Calculated properties

Within PBEsol ΔSCF on r²SCAN+rVV10 geometries, a surface Ir atom (bonded to 9 Ir, and to 2 C of the adsorbate; 0.2 Å above the adsorbate-free surface's top heavy atom) beside intact adsorbed CpH on bare Ir(111) (coverage 0.98 per nm²) (remark: its lab check passed, but had no case like this) is found to have an Ir 4f7/2 core-level binding energy (CLBE, Fermi-level reference, aligned to one measured peak) of 60.62 eV and an Ir 4f7/2 CLS relative to the substrate component of -0.18 eV.